{"formula": "BaZnV2O7", "sg": "P21/c", "xc": "DFT (r2SCAN)", "n-type DOS effective mass [m₀]": 9.6, "conduction band effective density of states Nc at 300 K [per cm³]": 7.5e+20, "energy of the next conduction band above the lowest one [eV]": 0.00, "mh [m₀]": 5.2, "mh* (DOS) [m₀]": 6.0, "hole effective density of states (Nv) at 300 K [per cm³]": 3.7e+20}
{"formula": "MoLaO5", "sg": "P2_1/c, No. 14", "xc": "r2SCAN with spin–orbit coupling", "valence-band spin-splitting energy [meV]": 0.00, "coefficient α of the SOC-induced valence-band spin splitting [eV Å]": 0.00, "spin splitting of the conduction band [meV]": 0.00, "linear spin-splitting coefficient of the conduction band [eV Å]": 0.00}
{"formula": "K4HCl2F", "sg": "P2/m, No. 10", "xc": "r2SCAN+rVV10", "average Bader volume of K [Å3]": 21.5, "average Bader volume of H [Å3]": 20.7, "average Bader volume of Cl [Å3]": 36.2, "average Bader volume of F [Å3]": 20.5}
{"formula": "1T-PdSe2", "sg": "P-3m1", "xc": "r2SCAN+rVV10", "hyperbolic spectral bandwidth Δ(ħω) [eV]": 0.00, "mean interband ε″ (800–2500 nm)": 46}
{"formula": "RbCeTe4", "sg": "P4/nbm", "xc": "r2SCAN+rVV10", "average partial charge on rubidium by Bader partitioning [e]": 0.79, "average partial charge on cerium by Bader partitioning [e]": 1.66, "average partial charge on tellurium by Bader partitioning [e]": -0.61}
{"formula": "Bi2Zr4Sb", "sg": "I-42d, No. 122", "xc": "DFT (r2SCAN)", "main component Vzz of the EFG tensor at Zr [×10²¹ V/m²]": 3.50, "(Vxx − Vyy)/Vzz at the Zr site": 0.81, "magnitude of e²qQ/h at the Zr site [MHz]": 14.9, "highest pure quadrupole resonance frequency of zirconium [MHz]": 4.06, "main component Vzz of the EFG tensor at Bi [×10²¹ V/m²]": 9.65, "(Vxx − Vyy)/Vzz at the Bi site": 0.88}
{"formula": "Zn2Li8Ge3", "sg": "R-3c, No. 167", "xc": "DFT (r2SCAN)", "C11 [GPa]": 121, "C12 [GPa]": 17.9, "C13 [GPa]": 4.2, "C33 [GPa]": 84.5, "C44 [GPa]": 26.4, "C14 [GPa]": 1.5}
{"formula": "VTiH4", "sg": "P4/mmm, No. 123", "xc": "DFT (r2SCAN)", "V/N [Å³ per atom]": 6.9}